Simulation summary

Calculations on SrYSi (I4/mmm) with PBEsol yield a bulk modulus of 44 GPa.
Calculations on Lu2B2O4SeS (Cm) with SevenNet-0 (machine-learned potential) yield a bulk modulus of 54 GPa.
With MACE-MPA-0 (machine-learned potential), we obtain for Ba3CaAu (Pm-3m) a bulk modulus of 14 GPa.
Calculations on LaZnSi (I4_1md) with MACE-MPA-0 (machine-learned potential) yield a bulk modulus of 67 GPa.
With PBEsol, we obtain for Ta3W2Mo (Cmmm) a bulk modulus of 257 GPa.
Calculations on LaRhH6 (R-3m) with HSE06 yield a bulk modulus of 70 GPa.
Calculations on AuAlSeS (P-1) with PET-OMat-S (machine-learned potential) yield a bulk modulus of 64 GPa.
Calculations on WVSi4 (P4/nmm) with PET-OMat-S (machine-learned potential) yield a bulk modulus of 189 GPa.
Calculations on SrPb4Se5 (Immm) with PET-MAD-S 1.6 (machine-learned potential) yield a bulk modulus of 48 GPa.
Calculations on KBiSe2 (R3m) with PBEsol yield a bulk modulus of 35 GPa.
With PBEsol, we obtain for HfLu2Au (P4/mmm) a bulk modulus of 87 GPa.
Calculations on TaRhFe (P6_3/mmc) with HSE06 yield a bulk modulus of 277 GPa.
Calculations on TiNiSi2 (P4/nmm) with PET-OMAD-S (machine-learned potential) yield a bulk modulus of 139 GPa.
With PBEsol, we obtain for Li2ZnI4 (Cmmm) a bulk modulus of 19 GPa.
Calculations on TlHfS2Cl (P2_1/m) with PBEsol yield a bulk modulus of 29 GPa.
With PBEsol, we obtain for La2PdCu (P4/mmm) a bulk modulus of 66 GPa.
With PBEsol, we obtain for MgZn5O6 (P-3m1) a bulk modulus of 182 GPa.
With PBEsol, we obtain for CuGaAl2 (Cmcm) a bulk modulus of 90 GPa.
With PET-OMat-S (machine-learned potential), we obtain for CuAl3P2S2 (P-4m2) a bulk modulus of 81 GPa.
With PBEsol, we obtain for TaRhNiCu (I-4m2) a bulk modulus of 242 GPa.
Calculations on WTaAl6 (C2/m) with PET-OMAD-S (machine-learned potential) yield a bulk modulus of 137 GPa.
With PET-MAD-S 1.6 (machine-learned potential), we obtain for Al3Zn5P4 (Cm) (remark: doubtful: it relaxed to a cell whose proportions differ from the given one's by over 8%) a bulk modulus of 71 GPa.
With PBEsol, we obtain for SrBaTi2N4 (P4mm) a bulk modulus of 120 GPa.
With PBEsol, we obtain for IrPt2Zn (P4/mmm) a bulk modulus of 265 GPa.